Computed values

Q: What does LDA give for Ni substituting for Ru in YRuP in P-62m (1 in 9) (remark: doubtful: it includes the strain energy of another functional's geometry)?
A: The ΔE_sub is 0.44 eV.

Task: estimate the LDA result for Bi substituting for Au in Pd2AuSe3 in P-3m1 (1 in 6) (remark: doubtful: it includes the strain energy of another functional's geometry).
Answer: ΔE_sub -1.15 eV

Task: estimate the SevenNet-0 (machine-learned potential) result for a W(Pd) center in A15 V3Pd (1 in 8).
Answer: ΔE_sub 0.07 eV

Q: What does PBEsol give for a Sb(Bi) center in SrBiO2Br in P2_1/m, monoclinic (1 in 6)?
A: The ΔE_sub is -0.26 eV.

Task: estimate the r²SCAN+SOC result for a Ca(Mg) center in geikielite (MgTiO3) in R-3, rhombohedral (1 in 14).
Answer: ΔE_sub -0.33 eV

Task: estimate the PET-OMat-S (machine-learned potential) result for Mn substituting for Hf in HfPt3Pd4 in C2/m (1 in 4).
Answer: ΔE_sub 3.10 eV

Q: What does MACE-MPA-0 (machine-learned potential) give for a C(B) center (3-fold site) in TaMn2B4 in Immm, orthorhombic (1 in 20)?
A: The ΔE_sub is 1.89 eV.

Q: What does PBEsol give for a Co(Hg) center in HgTe in F-43m, cubic (1 in 16)?
A: The ΔE_sub is 1.06 eV.

Q: What does PBEsol give for Sr substituting for Ca (20-fold site) in Ca3Pd2Au7 in C2/m (1 in 9)?
A: The ΔE_sub is -0.18 eV.

Task: estimate the SevenNet-0 (machine-learned potential) result for a Ga(Cd) center (site 1 of 4) in Mg3Cd4S6Se in Cm, monoclinic (1 in 8).
Answer: ΔE_sub -0.17 eV

Q: What does LDA give for a Pd(Hf) center in cubic Hf3N4 in I-43d, cubic (1 in 12) (remark: doubtful: it includes the strain energy of another functional's geometry)?
A: The ΔE_sub is 8.16 eV.

Q: What does HSE06 give for a Ba(Rb) center in RbKCa2Sb2 in P4mm, tetragonal (1 in 4) (remark: doubtful: it includes the strain energy of another functional's geometry)?
A: The ΔE_sub is 0.17 eV.

Q: What does r2SCAN give for an O(N) center (site 1 of 6) in YSc3In2N6 in P3m1, trigonal (1 in 24) (remark: doubtful)?
A: The ΔE_sub is -2.95 eV.

Q: What does PBEsol give for Mo substituting for Nb in InNbO4 in P2/c (1 in 4)?
A: The ΔE_sub is 3.22 eV.

Task: estimate the HSE06 result for a S(N) center in MgZr3N in Pmmm, orthorhombic (1 in 6).
Answer: ΔE_sub 1.33 eV

Task: estimate the r2SCAN result for As substituting for Si (site 2 of 5) in GeSi5 in P-6m2 (1 in 40).
Answer: ΔE_sub 0.44 eV